Calculated properties

Task: estimate the DFT-r2SCAN result for TlMoO6P (Fddd, No. 70).
Answer: square root of the per-axis mean-square displacement (MSD) of Tl at 0 K 0.049 angstrom, square root of the per-axis mean-square displacement (MSD) of Mo at 0 K 0.036 angstrom, square root of the per-axis mean-square displacement (MSD) of P at 0 K 0.040 angstrom and square root of the per-axis mean-square displacement (MSD) of O at 0 K 0.064 angstrom

Task: estimate the DFT-r2SCAN result for BeZnSe2 (I-42d, No. 122).
Answer: square root of the per-axis mean-square displacement (MSD) of Zn at 0 K 0.046 angstrom, square root of the per-axis mean-square displacement (MSD) of Be at 0 K 0.069 angstrom and square root of the per-axis mean-square displacement (MSD) of Se at 0 K 0.040 angstrom

Q: What does r2SCAN+U give for Ba3Fe3NbSi2O14 (P321)?
A: The square root of the per-axis mean-square displacement (MSD) of Ba at 0 K is 0.038 angstrom, the square root of the per-axis mean-square displacement (MSD) of Fe at 0 K is 0.041 angstrom, the square root of the per-axis mean-square displacement (MSD) of Nb at 0 K is 0.036 angstrom, the square root of the per-axis mean-square displacement (MSD) of Si at 0 K is 0.043 angstrom and the square root of the per-axis mean-square displacement (MSD) of O at 0 K is 0.062 angstrom.

Task: estimate the DFT-r2SCAN result for AlHoO3 perovskite.
Answer: square root of the per-axis mean-square displacement (MSD) of Ho at 0 K 0.029 angstrom, square root of the per-axis mean-square displacement (MSD) of Al at 0 K 0.041 angstrom and square root of the per-axis mean-square displacement (MSD) of O at 0 K 0.050 angstrom

Task: estimate the DFT-r2SCAN result for Er2Si2O7 (C2/m, No. 12).
Answer: square root of the per-axis mean-square displacement (MSD) of Er at 0 K 0.030 angstrom, square root of the per-axis mean-square displacement (MSD) of Si at 0 K 0.039 angstrom and square root of the per-axis mean-square displacement (MSD) of O at 0 K 0.057 angstrom

Q: What does DFT-r2SCAN give for RbSO2F (P2_1/m, No. 11)?
A: The square root of the per-axis mean-square displacement (MSD) of Rb at 0 K is 0.056 angstrom, the square root of the per-axis mean-square displacement (MSD) of S at 0 K is 0.060 angstrom, the square root of the per-axis mean-square displacement (MSD) of O at 0 K is 0.081 angstrom and the square root of the per-axis mean-square displacement (MSD) of F at 0 K is 0.088 angstrom.

Task: estimate the DFT-r2SCAN result for TiIn2CaO6 (R3, No. 146).
Answer: square root of the per-axis mean-square displacement (MSD) of Ca at 0 K 0.046 angstrom, square root of the per-axis mean-square displacement (MSD) of In at 0 K 0.034 angstrom, square root of the per-axis mean-square displacement (MSD) of Ti at 0 K 0.039 angstrom and square root of the per-axis mean-square displacement (MSD) of O at 0 K 0.055 angstrom

Task: estimate the DFT-r2SCAN result for C40 CrSi2.
Answer: square root of the per-axis mean-square displacement (MSD) of Cr at 0 K 0.034 angstrom and square root of the per-axis mean-square displacement (MSD) of Si at 0 K 0.044 angstrom

Q: What does r2SCAN+rVV10 give for PtP2O6F2 (P-3, No. 147)?
A: The square root of the per-axis mean-square displacement (MSD) of Pt at 0 K is 0.027 angstrom, the square root of the per-axis mean-square displacement (MSD) of P at 0 K is 0.040 angstrom, the square root of the per-axis mean-square displacement (MSD) of O at 0 K is 0.057 angstrom and the square root of the per-axis mean-square displacement (MSD) of F at 0 K is 0.063 angstrom.

Q: What does DFT-r2SCAN give for Ir2YSi2 (P4/nmm, No. 129)?
A: The square root of the per-axis mean-square displacement (MSD) of Y at 0 K is 0.039 angstrom, the square root of the per-axis mean-square displacement (MSD) of Ir at 0 K is 0.029 angstrom and the square root of the per-axis mean-square displacement (MSD) of Si at 0 K is 0.046 angstrom.

Q: What does DFT-r2SCAN give for RuMgBiO6 (P-31c, No. 163)?
A: The square root of the per-axis mean-square displacement (MSD) of Bi at 0 K is 0.030 angstrom, the square root of the per-axis mean-square displacement (MSD) of Mg at 0 K is 0.055 angstrom, the square root of the per-axis mean-square displacement (MSD) of Ru at 0 K is 0.031 angstrom and the square root of the per-axis mean-square displacement (MSD) of O at 0 K is 0.055 angstrom.

Q: What does r2SCAN+rVV10 give for Na3SmBr6 (R-3)?
A: The square root of the per-axis mean-square displacement (MSD) of Na at 0 K is 0.077 angstrom, the square root of the per-axis mean-square displacement (MSD) of Sm at 0 K is 0.041 angstrom and the square root of the per-axis mean-square displacement (MSD) of Br at 0 K is 0.057 angstrom.

Task: estimate the r2SCAN+rVV10 result for Hg3CdS4 (I-42m).
Answer: square root of the per-axis mean-square displacement (MSD) of Hg at 0 K 0.050 angstrom, square root of the per-axis mean-square displacement (MSD) of Cd at 0 K 0.049 angstrom and square root of the per-axis mean-square displacement (MSD) of S at 0 K 0.055 angstrom

Task: estimate the DFT-r2SCAN result for Al20Cr2Y (Fd-3m, No. 227).
Answer: square root of the per-axis mean-square displacement (MSD) of Y at 0 K 0.041 angstrom, square root of the per-axis mean-square displacement (MSD) of Cr at 0 K 0.040 angstrom and square root of the per-axis mean-square displacement (MSD) of Al at 0 K 0.055 angstrom

Q: What does DFT-r2SCAN give for SrCu3O4 (Cmmm)?
A: The square root of the per-axis mean-square displacement (MSD) of Sr at 0 K is 0.041 angstrom, the square root of the per-axis mean-square displacement (MSD) of Cu at 0 K is 0.042 angstrom and the square root of the per-axis mean-square displacement (MSD) of O at 0 K is 0.061 angstrom.

Task: estimate the r2SCAN+U result for Fe3MnO5 (Cmcm, No. 63).
Answer: square root of the per-axis mean-square displacement (MSD) of Mn at 0 K 0.046 angstrom, square root of the per-axis mean-square displacement (MSD) of Fe at 0 K 0.040 angstrom and square root of the per-axis mean-square displacement (MSD) of O at 0 K 0.055 angstrom